When W2TaZrC4 [C2/m] is calculated with DFT-r2SCAN, the heat of formation is -0.41 eV/atom.

We ran DFT-HSE06 on Mo5Ta2 [C2/m] and found that its heat of formation is -0.16 eV/atom.

We ran PET-OMat-S (machine-learned potential) on TiNi3Si2 [C2/m] and found that its volume per atom is 12.5 Å^3/atom.

We ran DFT-r2SCAN on Ba3Ga4Sn2 [C2/m] and found that its volume per atom is 30.9 Å^3/atom.

We ran vdW-DF2 on germanium carbide [P6_3/mmc] (uniaxial ε_[0001] = -3.6%, ε⊥ = 0) (remark: without LO-TO splitting) and found that its ω_max(Γ) is 780 cm^-1.

We ran DFT (LDA) on AlFe7 [I4/mmm] (+3.6% equibiaxial strain in (001)) and found that its E_strained − E_unstrained is 20.59 meV/atom and its mean in-plane stress (negative in compression) is 8.260 GPa.

We ran BLYP on TlPtF3 [Pm-3m] (remark: without LO-TO splitting) and found that its ω_max(Γ) is 364 cm^-1.

We ran optB86b-vdW on carbon dioxide [R-3c] (remark: doubtful: it includes the strain energy of another functional's geometry) and found that its heat of formation is -1.37 eV/atom.

We ran MACE-MPA-0+D3(BJ) (machine-learned potential) on C12H10Br2CdN2O4 [P-1] (remark: doubtful: it relaxed to a cell whose proportions differ from the given one's by over 8%) and found that its VRH shear modulus G is 6.69 GPa, its VRH Young's modulus is 18.03 GPa and its polycrystalline Poisson's ratio ν (Hill average) is 0.347.

When In3Al3As4P2 [Cm] (at 1 GPa) is calculated with GW (G₀W₀@r2SCAN), the calculated band gap Eg is 1.82 eV.

When Ga2Ir3Ta [P4/mmm] (pressurized to 5 GPa) is calculated with PET-MAD-S 1.6 (machine-learned potential), the VRH shear modulus G is 110.0 GPa, the VRH Young's modulus is 286.9 GPa, the C11 is 420.0 GPa, the C12 is 143.5 GPa, the C13 is 181.7 GPa and the C33 is 347.9 GPa.

When PbCuDy [P4/nmm] is calculated with DFT-r2SCAN, the volume per atom is 25.6 Å^3/atom.